Simulation summary

r2SCAN+SOC run on rhombohedral Sc3InC (R-3m), Tl atom occupying an In lattice site, 1 in 7 (remark: doubtful: the average over energy may be far from the value at the Fermi level itself, and can even change the other way) finished: DOS near EF (about ±0.4 eV) = 0.209 states/eV per atom
HSE06 run on RhSn2 (I4/mcm), Hf substituting for Rh, 1 in 8 finished: DOS near EF (about ±0.4 eV) = 0.332 states/eV per atom
LDA run on NbSn2S6, neutral S-on-Sn antisite in a sheet, 27-atom cell finished: DOS near EF (about ±0.4 eV) = 0.289 states/eV per atom
rSCAN run on CsCl-type RhIn finished: DOS near EF (about ±0.4 eV) = 0.488 states/eV per atom
OFR2 run on orthorhombic ZrTiTa2Si8 (Amm2) finished: DOS near EF (about ±0.4 eV) = 0.412 states/eV per atom
PBEsol run on orthorhombic Sr2AgCu3Sb4 (C222), Eu atom occupying a Sr lattice site, 1 in 6 finished: DOS near EF (about ±0.4 eV) = 0.484 states/eV per atom, degree of spin polarisation around EF = 37.66 %, net spin magnetisation per cell = 6.747 μ_B, largest local spin magnetic moment μ_spin = 6.830 μ_B
PBEsol run on LaZrGe (P4/nmm), neutral Zr-on-La antisite, 24-atom cell finished: DOS near EF (about ±0.4 eV) = 1.153 states/eV per atom
PBEsol run on hexagonal Ti3Ir2Sn3 (P-62m), Hf atom occupying a Ti lattice site, 1 in 9 finished: DOS near EF (about ±0.4 eV) = 0.710 states/eV per atom
PBEsol run on tetragonal DyIr2Si2 (I4/mmm), neutral Ir vacancy defect, 25-atom cell finished: DOS near EF (about ±0.4 eV) = 1.172 states/eV per atom, degree of spin polarisation around EF = -69.39 %, net spin magnetisation per cell = 23.79 μ_B, largest local spin magnetic moment μ_spin = 4.728 μ_B
r2SCAN run on monoclinic Sc5Se8 (C2/m), neutral Sc vacancy defect (site 3 of 3), 26-atom cell (remark: doubtful: the cell, or its vacuum, may be too small for this result) finished: DOS near EF (about ±0.4 eV) = 0.430 states/eV per atom
LDA run on orthorhombic V13Cr3 (Amm2), neutral H at an interstitial site, 32-atom cell finished: DOS near EF (about ±0.4 eV) = 1.310 states/eV per atom
HSE06 run on WMo3N2 (P-4m2), neutral N interstitial, 24-atom cell finished: DOS near EF (about ±0.4 eV) = 0.400 states/eV per atom
BEEF-vdW run on monoclinic WP2 (C2/m), neutral P vacancy defect (6-fold site), 36-atom cell finished: DOS near EF (about ±0.4 eV) = 0.413 states/eV per atom
r2SCAN+SOC run on Sc3Ir2Zn (P4/mmm) finished: DOS near EF (about ±0.4 eV) = 0.392 states/eV per atom
OFR2 run on orthorhombic CaV2B6 (Immm) finished: DOS near EF (about ±0.4 eV) = 0.303 states/eV per atom
HLE17 run on monoclinic La6NO5 (C2/m), neutral O vacancy defect (site 2 of 3), 36-atom cell finished: DOS near EF (about ±0.4 eV) = 1.005 states/eV per atom
PBEsol run on Zr3CAs (Cmcm), Al substituting for As, 1 in 6 finished: DOS near EF (about ±0.4 eV) = 0.526 states/eV per atom
r2SCAN run on tetragonal Sr2SnSb2 (P4/mbm), neutral H at an interstitial site, 30-atom cell finished: DOS near EF (about ±0.4 eV) = 0.473 states/eV per atom
r2SCAN+SOC run on hexagonal W4Mo3C7 (P-6m2), Hf atom occupying a W lattice site (site 2 of 2), 25% Hf finished: DOS near EF (about ±0.4 eV) = 0.298 states/eV per atom
HSE06 run on orthorhombic Sr2CaPd4Sb3 (C222), Au atom occupying a Pd lattice site (site 2 of 3), 1 in 12 finished: DOS near EF (about ±0.4 eV) = 0.329 states/eV per atom
PBEsol run on B2 NiAl (Pm-3m), Cd substituting for Ni, 1 in 16 finished: DOS near EF (about ±0.4 eV) = 0.405 states/eV per atom
mBEEF run on hexagonal ScZrSe3 (P-6c2) finished: DOS near EF (about ±0.4 eV) = 0.274 states/eV per atom
r2SCAN run on tetragonal V5B2Ge (I4/mcm), neutral vanadium vacancy defect (14-fold site), 32-atom cell finished: DOS near EF (about ±0.4 eV) = 0.484 states/eV per atom
LDA run on trigonal Sr6PdZn (P-31c) finished: DOS near EF (about ±0.4 eV) = 0.926 states/eV per atom
LDA run on rhombohedral SnGe3 (R3m), P atom occupying a Ge lattice site (next to 4 Ge), 4.76% P finished: DOS near EF (about ±0.4 eV) = 0.158 states/eV per atom
BLYP run on orthorhombic La3YBiSb3 (Amm2) finished: DOS near EF (about ±0.4 eV) = 0.171 states/eV per atom
PBEsol run on trigonal ZrIrAs (P31m), neutral As vacancy defect (next to 3 Ir and 6 Zr), 27-atom cell finished: DOS near EF (about ±0.4 eV) = 0.596 states/eV per atom
HSE06+D3(BJ) run on monoclinic Pt2S2SeTe (Cm), neutral Se vacancy defect (site 1 of 2), 36-atom cell finished: DOS near EF (about ±0.4 eV) = 0.140 states/eV per atom
AM05 run on trigonal TaGe2 (P3212), Zn atom occupying a Ge lattice site, 1 in 18 (remark: doubtful: the average over energy may be far from the value at the Fermi level itself, and can even change the other way) finished: DOS near EF (about ±0.4 eV) = 0.305 states/eV per atom
HSE06+D3(BJ) run on trigonal HfPt4Se10 (P-3m1), neutral Se vacancy defect (site 1 of 5), 45-atom cell finished: DOS near EF (about ±0.4 eV) = 0.130 states/eV per atom
LDA run on tetragonal Ba2AuSb (P4/mmm), Sr atom occupying a Ba lattice site, 25% Sr finished: DOS near EF (about ±0.4 eV) = 0.386 states/eV per atom
PBEsol run on hexagonal Rb2Mo3As3 (P-6m2) finished: DOS near EF (about ±0.4 eV) = 0.541 states/eV per atom